DFT results

We ran optB88-vdW on a SnLa$_2$MgO$_6$(11$\bar{2}$0) slab (space group R$\bar{3}$) (5.7 Å thick) and found that its EA is 2.92 eV. When substitutional tellurium on the selenium site ($\mathrm{Te_{Se}}$) (site 3 of 4) in Mo$_3$TaS$_4$Se$_4$ (space group P1) (1 of 8 replaced) is calculated with HSE06+D3(BJ) (remark: doubtful: it includes the strain energy of another functional's geometry), the substitution energy is 0.67 eV. We ran HSE06 on a MoCuO$_4$-III(010) slab (space group P$\bar{1}$) (9.7 Å thick) (remark: not the ground state) and found that its nearest-neighbor distance averaged over all atoms is 1.810 angstrom, its extent of the slab's atomic coordinates along the surface normal is 9.257 angstrom and its minimum interatomic distance is 1.704 angstrom. We ran r²SCAN on an AuKBr$_3$(100) slab (space group C2/m) (10.8 Å thick) and found that its calculated lowest direct bandgap is 0.891 eV. We ran r²SCAN on the (101) surface of AcZnAsO (space group P4/nmm) (3.8 Å film) and found that its EA is 2.02 eV. We ran PBEsol on a CoNaF$_3$(001) slab (space group Pnma) (10.7 Å thick) (remark: not the ground state) and found that its maximum spin magnetic moment on a single atom is 2.625 μB. When an AgV$_2$O$_6$(100) slab (space group P$\bar{1}$) (10.4 Å thick) is calculated with SevenNet-0 (machine-learned potential), the surface energy per unit area is 0.30 J m⁻². When a HgNa$_4$P$_2$(11$\bar{2}$0) slab (space group R$\bar{3}$m) (5.0 Å thick) is calculated with HSE06@PBE, the EA is 2.00 eV. We ran r²SCAN on V substituting for Al (site 2 of 2) in D022 NbAl3 (space group I4/mmm) (1 in 27) and found that its DOS within ~0.4 eV of E$_F$ is 0.230 states/eV per atom, its DOS spin polarization near E$_F$ is 36.34 %, its total magnetic moment per cell is 1.806 μB and its maximum spin magnetic moment on a single atom is 1.840 μB. We ran MS-B86bl on Ni3CuAl2 (space group P4/mmm) and found that its DOS within ~0.2 eV of E$_F$ is 0.505 states/eV per atom. When a Rh$_2$Cr(010) slab (space group Cmcm) (13.7 Å thick) is calculated with HSE12s (remark: doubtful: it includes the strain energy of another functional's geometry), the surface energy per unit area is 2.85 J m⁻². We ran vdW-DF3-opt2 on an IrCa$_4$(001) slab (space group I4$_1$/amd) (6.1 Å thick) and found that its work function Φ is 3.10 eV. When Cr$_{21}$VNb$_2$ (space group C2/m) is calculated with r²SCAN, the calculated energy gap is 0.00 eV. We ran rVV10 on an isolated sheet of NpOI (space group P4/nmm) (number of layers: 2) and found that its cleavage energy is 0.36 J m⁻². When a neutral Te vacancy (site 3 of 4) in MgCd6S3Te4 (space group R3m) (42-atom cell) is calculated with HSE06, the calculated largest energy gap near the Fermi level is 0.776 eV and the calculated energy separation between the highest filled and lowest empty states is 0.776 eV. When K2IrCl2Br4 (space group C2/m) is calculated with HSE06 (remark: doubtful), the calculated energy gap is 0.84 eV. When a neutral O vacancy (site 2 of 2) in Zr4O (space group R-3) (30-atom cell) is calculated with HSE06, the DOS within ~0.4 eV of E$_F$ is 0.451 states/eV per atom. We ran r²SCAN on a neutral rhodium monovacancy ($\mathrm{V_{Rh}}$) in Au$_2$RhY (space group P4/mmm) (32-atom supercell) and found that its DOS within ~0.4 eV of E$_F$ is 0.321 states/eV per atom. When a Ni$_2$PtFe$_2$Mn(110) slab (space group P4mm) (7.4 Å thick) is calculated with HISS (remark: not the ground state), the calculated energy gap is 0.00 eV. We ran HSE03 on Hf$_5$C$_4$N (space group I4/m) and found that its calculated energy gap is 0.00 eV. We ran HSE06 on BiZn$_6$Y$_6$Cs$_6$Se$_{17}$ (space group Amm2) and found that its calculated largest energy gap near the Fermi level is 2.289 eV and its calculated energy separation between the highest filled and lowest empty states is 0.000 eV. We ran HSE06 on the neutral tellurium self-interstitial ($\mathrm{Te_{i}}$) in CdGeTeO$_6$ (space group P312) (relative to the pure elements, supercell of 27 atoms) and found that its defect formation energy is 5.40 eV. We ran HISS on SnAu$_2$Ag$_2$ (space group Cm) and found that its volume is 18.6 Å^3/atom. We ran HSE06 on substitutional niobium on the scandium site ($\mathrm{Nb_{Sc}}$) (next to 6 Ag, 2 Bi and 6 Sc) in BiAg$_5$Sc$_6$ (space group C2/m) (1 of 12 replaced) and found that its DOS within ~0.4 eV of E$_F$ is 0.563 states/eV per atom. We ran BEEF-vdW on a neutral magnesium monovacancy ($\mathrm{V_{Mg}}$) (site 1 of 3) in AlGaMg$_3$N$_4$ (space group Cc) (36-atom supercell) (remark: doubtful: the moment doesn't fit the electron count, so bands are partly filled on this k-mesh) and found that its total magnetic moment per cell is 0.742 μB and its maximum spin magnetic moment on a single atom is 0.102 μB. We ran PBEsol+DMFT on the (010) surface of IrPdSi2 (space group Pmc21) (6.1 Å film) and found that its largest lasting magnetic moment of any d shell in the paramagnetic regime is 0.005 μB, its largest equal-time local magnetic moment of any d shell is 0.700 μB and its quasiparticle mass enhancement factor m*/m$_b$ is 1.006. When a sheet of NiBi2F8 (space group C2/m) (1 layer) is calculated with BEEF-vdW (remark: not the ground state), the maximum spin magnetic moment on a single atom is 1.697 μB. We ran HSE03 on a Ni$_5$Si(010) slab (space group Pmmn) (10.9 Å thick) (remark: doubtful: the cells may be in different spin or electronic states, so their differences needn't come from the stated change) and found that its net magnetization is 0.53 μB per atom. We ran LAK on Pb$_3$SrSb$_2$O (space group Imm2) and found that its calculated energy gap is 0.18 eV. When Ag$_3$RuCa$_2$O$_6$ (space group C2/m) is calculated with r²SCAN+D3(BJ) (remark: not the ground state), the maximum spin magnetic moment on a single atom is 1.794 μB. When substitutional yttrium on the scandium site ($\mathrm{Y_{Sc}}$) in a sheet of ScI$_3$ (1 of 8 replaced) is calculated with HSE06, the calculated largest energy gap near the Fermi level is 3.399 eV and the calculated energy separation between the highest filled and lowest empty states is 3.399 eV. When a ZrSc$_3$(110) slab (space group P4/mmm) (4.5 Å thick) is calculated with LDA (remark: doubtful: it includes the strain energy of another functional's geometry), the surface energy per unit area is 1.38 J m⁻².